Calculated properties

Task: estimate the r2SCAN ΔSCF on r2SCAN+rVV10 geometries result for a Cl atom (in AlCl; bonded to Al) of the adsorbed product of the step O-H* + O-AlCl2* → (O)2AlCl* + HCl (earlier: AlCl3 monomer binds at O-H and loses Cl as HCl) on Si(100)-(2×1) with one OH and one H coadsorbed on each dimer in a non-alternating arrangement along the row (surface coverage 0.85 nm⁻²) (remark: its lab check passed, but had no case like this; the product may have lower forms).
Answer: EB(Cl 2p3/2) (adsorbate-free surface E_vac = 0, calibrated to one experimental line) 204.76 eV

Task: estimate the PBEsol ΔSCF on r2SCAN+rVV10 geometries result for a Cl atom (bonded to In, and to In of the surface) of intact adsorbed InCl3 on bare a-InGaZnO4 surface (surface coverage 0.86 nm⁻²) (remark: its lab check passed, but had no case like this; one small patch, and a learned potential made the glass).
Answer: EB(Cl 2p3/2) (adsorbate-free surface E_vac = 0, calibrated to one experimental line) 204.57 eV

Q: What does HSE06 ΔSCF on r2SCAN+rVV10 geometries give for a Cl atom (bonded to Mo; accepting an H bond from O) of intact adsorbed MoO2Cl2 on amorphous HfO2 with 6.7 OH per nm² (coverage 0.84 per nm²) (remark: its lab check passed, but had no case like this; one small patch, and a learned potential made the glass)?
A: The EB(Cl 2p3/2) (adsorbate-free surface E_vac = 0, calibrated to one experimental line) is 203.22 eV.

Q: What does PBEsol ΔSCF on r2SCAN+rVV10 geometries give for a Cl atom (bonded to Ge; accepting 2 H bonds from O; one of 2 alike) of intact adsorbed GeCl2 on hydroxylated α-Al2O3(0001) (15.3 bridging OH/nm²) (surface coverage 0.73 nm⁻²) (remark: its lab check passed, but had no case like this)?
A: The EB(Cl 2p3/2) (adsorbate-free surface E_vac = 0, calibrated to one experimental line) is 202.82 eV.

Q: What does PBEsol ΔSCF on r2SCAN+rVV10 geometries give for a Cl atom (in ClZr; bonded to Zr) of the adsorbed product of the step O-H* + (O)2ZrCl2* → (O)3ZrCl* + HCl (earlier: ZrCl4 binds at O-H and loses Cl as HCl, then the grafted group loses Cl as HCl to another O-H) on amorphous SiO2 with 4.1 OH groups/nm² (surface coverage 0.69 nm⁻²) (remark: its lab check passed, but had no case like this; one small patch, and a learned potential made the glass; the surface is metastable, as it has a lower form; the product may have lower forms)?
A: The EB(Cl 2p3/2) (adsorbate-free surface E_vac = 0, calibrated to one experimental line) is 205.03 eV.

Q: What does r2SCAN ΔSCF on r2SCAN+rVV10 geometries give for a Cl atom (bonded to Si; accepting an H bond from N; one of 2 alike) of intact adsorbed SiCl4 on β-Si3N4(0001) with 6.0 NH2 and 6.0 NH per nm² (coverage 0.67 per nm²) (remark: its lab check passed, but had no case like this)?
A: The EB(Cl 2p3/2) (adsorbate-free surface E_vac = 0, calibrated to one experimental line) is 202.67 eV.

Q: What does r2SCAN ΔSCF on r2SCAN+rVV10 geometries give for a Cl atom (bonded to B, and to Mo of the surface; one of 3 alike) of intact adsorbed BCl3 on bare Mo(110) surface (surface coverage 0.89 nm⁻²) (remark: its lab check passed, but had no case like this; at best metastable, as a reacted form is lower)?
A: The Cl 2p3/2 BE (vs. EF, one-point calibration to experiment) is 199.74 eV.

Task: estimate the r2SCAN ΔSCF on r2SCAN+rVV10 geometries result for a Cl atom (bonded to Si; one of 3 alike) of intact adsorbed SiCl4 on 0.25 ML O(hcp)/Ru(0001)-(2×2) (surface coverage 0.99 nm⁻²) (remark: its lab check passed, but had no case like this; at best metastable, as a reacted form is lower).
Answer: Cl 2p3/2 BE (vs. EF, one-point calibration to experiment) 200.45 eV

Q: What does RPBE ΔSCF on r2SCAN+rVV10 geometries give for a Cl atom (in Cl3Ti; bonded to Ti, and to Ni of the surface) of reacted TiCl4 (split into Cl3Ti (on Ni and Si) and Cl (on Si)) on bare NiSi(010), in the setting Pnma, whose b is the shortest axis (coverage 0.89 per nm²) (remark: its lab check passed, but had no case like this; the thin slab distorts; the surface is metastable, as it has a lower form; other products may be lower)?
A: The Cl 2p3/2 BE (vs. EF, one-point calibration to experiment) is 198.48 eV.